First-principles data

| compound | symmetry | case | theory | remark | result |
|---|---|---|---|---|---|
| beta-Ga<sub>2</sub>O<sub>3</sub> | C2/m, monoclinic | Ni dopant on a Ga site, octahedral Ga site, charge -1, 2 unpaired electrons, no free-carrier scattering, 1e20 defects/cm³ | PBEsol (partly with r²SCAN force constants) + T-matrix and Boltzmann transport | the same calculation in r2SCAN missed its lab check on dopants that give free carriers; leaves out scattering by the defect's spin or reorientation; the longest shear waves are probably too slow | average mass-only phonon-defect scattering rate at 1 THz 0.0023 ns⁻¹ |
| 4H-SiC | P63mc | Sc on Si's site, 4H polytype, quasi-cubic (k) Si site, charge -1, no free-carrier scattering, 1e20 defects/cm³ | r²SCAN + T-matrix and Boltzmann transport | this method missed its lab check on dopants that give free carriers | average mass-only phonon-defect scattering rate at 2 THz 0.027 ns⁻¹; average mass-only phonon-defect scattering rate at 3 THz 0.15 ns⁻¹; average mass-only phonon-defect scattering rate at 4 THz 0.56 ns⁻¹; average mass-only phonon-defect scattering rate at 6 THz 4.9 ns⁻¹; average mass-only phonon-defect scattering rate at 8 THz 40 ns⁻¹; average mass-only phonon-defect scattering rate at 12 THz 29 ns⁻¹ |
| zincblende InAs | - | Be dopant on an In site, charge -1, no free-carrier scattering, 1e20 defects/cm³ | HSE06 (partly with r²SCAN force constants) + T-matrix and Boltzmann transport | the same calculation in r2SCAN missed its lab check on dopants that give free carriers | average mass-only phonon-defect scattering rate at 0.5 THz 0.045 ns⁻¹; average mass-only phonon-defect scattering rate at 1 THz 0.84 ns⁻¹; average mass-only phonon-defect scattering rate at 1.5 THz 7.1 ns⁻¹; average mass-only phonon-defect scattering rate at 2 THz 44 ns⁻¹ |
| diamond cubic Si | Fd-3m, cubic | I on a lattice site, charge +1, no free-carrier scattering, 1e20 defects/cm³ | PBEsol (partly with r²SCAN force constants) + T-matrix and Boltzmann transport | the same calculation in r2SCAN missed its lab check on dopants that give free carriers; rough, as its electronic state depends on the k-points | average mass-only phonon-defect scattering rate at 1 THz 0.50 ns⁻¹; average mass-only phonon-defect scattering rate at 1.5 THz 3.9 ns⁻¹; average mass-only phonon-defect scattering rate at 2 THz 29 ns⁻¹; average mass-only phonon-defect scattering rate at 3 THz 140 ns⁻¹; average mass-only phonon-defect scattering rate at 4 THz 53 ns⁻¹; average mass-only phonon-defect scattering rate at 6 THz 51 ns⁻¹ |
| zincblende GaAs | - | Mg dopant on a Ga site, charge -1, no free-carrier scattering, 1e20 defects/cm³ | r²SCAN + T-matrix and Boltzmann transport | this method missed its lab check on dopants that give free carriers | average mass-only phonon-defect scattering rate at 0.5 THz 0.0046 ns⁻¹; average mass-only phonon-defect scattering rate at 1 THz 0.082 ns⁻¹; average mass-only phonon-defect scattering rate at 1.5 THz 0.53 ns⁻¹; average mass-only phonon-defect scattering rate at 2 THz 3.2 ns⁻¹; average mass-only phonon-defect scattering rate at 3 THz 24 ns⁻¹; average mass-only phonon-defect scattering rate at 4 THz 5.2 ns⁻¹ |
| zincblende GaP | - | Zr dopant on a Ga site, charge +1, no free-carrier scattering, 1e20 defects/cm³ | HSE06 (partly with r²SCAN force constants) + T-matrix and Boltzmann transport | the same calculation in r2SCAN missed its lab check on dopants that give free carriers; from a small supercell, whose images affect the defect strongly | average mass-only phonon-defect scattering rate at 0.5 THz 0.00085 ns⁻¹; average mass-only phonon-defect scattering rate at 1 THz 0.016 ns⁻¹; average mass-only phonon-defect scattering rate at 1.5 THz 0.11 ns⁻¹; average mass-only phonon-defect scattering rate at 2 THz 0.61 ns⁻¹; average mass-only phonon-defect scattering rate at 3 THz 9.5 ns⁻¹ |
| bixbyite In2O3 | Ia-3 | Ca on In's site, C2-symmetric In site, charge -1, no free-carrier scattering, 1e20 defects/cm³ | HSE06 (partly with r²SCAN force constants) + T-matrix and Boltzmann transport | the same calculation in r2SCAN missed its lab check on dopants that give free carriers | average mass-only phonon-defect scattering rate at 0.5 THz 0.0061 ns⁻¹; average mass-only phonon-defect scattering rate at 1 THz 0.092 ns⁻¹; average mass-only phonon-defect scattering rate at 1.5 THz 0.45 ns⁻¹; average mass-only phonon-defect scattering rate at 2 THz 1.4 ns⁻¹; average mass-only phonon-defect scattering rate at 3 THz 7.2 ns⁻¹; average mass-only phonon-defect scattering rate at 4 THz 28 ns⁻¹ |
| GaInZnO<sub>4</sub> | R3m, rhombohedral | Co dopant on a Ga site, ordered model, neutral, 2 unpaired electrons, 1e20 defects/cm³ | PBEsol (partly with r²SCAN force constants) + T-matrix and Boltzmann transport | the same calculation in r2SCAN missed its lab check; leaves out scattering by the defect's spin or reorientation; the real, disordered material conducts heat much less well | average mass-only phonon-defect scattering rate at 0.5 THz 0.00015 ns⁻¹; average mass-only phonon-defect scattering rate at 1 THz 0.0023 ns⁻¹; average mass-only phonon-defect scattering rate at 1.5 THz 0.012 ns⁻¹; average mass-only phonon-defect scattering rate at 2 THz 0.036 ns⁻¹; average mass-only phonon-defect scattering rate at 3 THz 0.087 ns⁻¹; average mass-only phonon-defect scattering rate at 4 THz 0.58 ns⁻¹ |
| wurtzite AlN | P63mc | Sc on Al's site, neutral, 1e20 defects/cm³ | PBEsol (partly with r²SCAN force constants) + T-matrix and Boltzmann transport | the same calculation in r2SCAN missed its lab check | average mass-only phonon-defect scattering rate at 2 THz 0.064 ns⁻¹; average mass-only phonon-defect scattering rate at 3 THz 0.37 ns⁻¹; average mass-only phonon-defect scattering rate at 4 THz 1.5 ns⁻¹; average mass-only phonon-defect scattering rate at 6 THz 20 ns⁻¹; average mass-only phonon-defect scattering rate at 8 THz 29 ns⁻¹; average mass-only phonon-defect scattering rate at 12 THz 24 ns⁻¹ |
| cubic diamond (C) | - | Pt on a lattice site, charge +2, no free-carrier scattering, 1e20 defects/cm³ | HSE06 (partly with r²SCAN force constants) + T-matrix and Boltzmann transport | the same calculation in r2SCAN missed its lab check on dopants that give free carriers; from a small supercell, whose images affect the defect strongly | average mass-only phonon-defect scattering rate at 4 THz 30 ns⁻¹; average mass-only phonon-defect scattering rate at 6 THz 1600 ns⁻¹; average mass-only phonon-defect scattering rate at 8 THz 230 ns⁻¹; average mass-only phonon-defect scattering rate at 12 THz 76 ns⁻¹; average mass-only phonon-defect scattering rate at 16 THz 55 ns⁻¹; average mass-only phonon-defect scattering rate at 24 THz 75 ns⁻¹ |
| zincblende InP | - | Sc dopant on an In site, neutral, 1e20 defects/cm³ | r²SCAN + T-matrix and Boltzmann transport | this method missed its lab check | average mass-only phonon-defect scattering rate at 0.5 THz 0.018 ns⁻¹; average mass-only phonon-defect scattering rate at 1 THz 0.35 ns⁻¹; average mass-only phonon-defect scattering rate at 1.5 THz 2.5 ns⁻¹; average mass-only phonon-defect scattering rate at 2 THz 14 ns⁻¹; average mass-only phonon-defect scattering rate at 3 THz 74 ns⁻¹ |
| rocksalt MgO | - | As dopant on a Mg site, charge +3, no free-carrier scattering, 1e20 defects/cm³ | PBEsol (partly with r²SCAN force constants) + T-matrix and Boltzmann transport | the same calculation in r2SCAN missed its lab check on dopants that give free carriers | average mass-only phonon-defect scattering rate at 2 THz 0.56 ns⁻¹; average mass-only phonon-defect scattering rate at 3 THz 4.5 ns⁻¹; average mass-only phonon-defect scattering rate at 4 THz 34 ns⁻¹; average mass-only phonon-defect scattering rate at 6 THz 140 ns⁻¹; average mass-only phonon-defect scattering rate at 8 THz 30 ns⁻¹; average mass-only phonon-defect scattering rate at 12 THz 18 ns⁻¹ |
| cubic BAs | - | Mo dopant on a B site, charge -1, no free-carrier scattering, 1e20 defects/cm³ | HSE06 (partly with r²SCAN force constants) + T-matrix and Boltzmann transport | the same calculation in r2SCAN missed its lab check on dopants that give free carriers; from a small supercell, whose images affect the defect strongly | average mass-only phonon-defect scattering rate at 1.5 THz 0.33 ns⁻¹; average mass-only phonon-defect scattering rate at 2 THz 1.3 ns⁻¹; average mass-only phonon-defect scattering rate at 3 THz 14 ns⁻¹; average mass-only phonon-defect scattering rate at 4 THz 93 ns⁻¹; average mass-only phonon-defect scattering rate at 6 THz 32 ns⁻¹; average mass-only phonon-defect scattering rate at 8 THz 30 ns⁻¹ |
| alpha-Al<sub>2</sub>O<sub>3</sub> | - | Sc dopant on an Al site, neutral, 1e20 defects/cm³ | HSE06 (partly with r²SCAN force constants) + T-matrix and Boltzmann transport | the same calculation in r2SCAN missed its lab check | average mass-only phonon-defect scattering rate at 2 THz 0.035 ns⁻¹; average mass-only phonon-defect scattering rate at 3 THz 0.21 ns⁻¹; average mass-only phonon-defect scattering rate at 4 THz 0.83 ns⁻¹; average mass-only phonon-defect scattering rate at 6 THz 11 ns⁻¹; average mass-only phonon-defect scattering rate at 8 THz 40 ns⁻¹; average mass-only phonon-defect scattering rate at 12 THz 23 ns⁻¹ |
| wurtzite ZnO | P6<sub>3</sub>mc, hexagonal | S dopant on an O site, neutral, 1e20 defects/cm³ | PBEsol (partly with r²SCAN force constants) + T-matrix and Boltzmann transport | the same calculation in r2SCAN missed its lab check | average mass-only phonon-defect scattering rate at 1.5 THz 0.055 ns⁻¹; average mass-only phonon-defect scattering rate at 2 THz 0.19 ns⁻¹; average mass-only phonon-defect scattering rate at 3 THz 1.3 ns⁻¹; average mass-only phonon-defect scattering rate at 4 THz 0.88 ns⁻¹ |
| zincblende GeSi | - | Nb dopant on a Ge site, ordered model, charge +1, Nb relaxed off the site, no free-carrier scattering, 1e20 defects/cm³ | HSE06 (partly with r²SCAN force constants) + T-matrix and Boltzmann transport | the same calculation in r2SCAN missed its lab check on dopants that give free carriers; from a small supercell, whose images affect the defect strongly; the real, disordered material conducts heat much less well | average mass-only phonon-defect scattering rate at 0.5 THz 0.00075 ns⁻¹; average mass-only phonon-defect scattering rate at 1 THz 0.013 ns⁻¹; average mass-only phonon-defect scattering rate at 1.5 THz 0.084 ns⁻¹; average mass-only phonon-defect scattering rate at 2 THz 0.42 ns⁻¹; average mass-only phonon-defect scattering rate at 3 THz 6.7 ns⁻¹; average mass-only phonon-defect scattering rate at 4 THz 5.6 ns⁻¹ |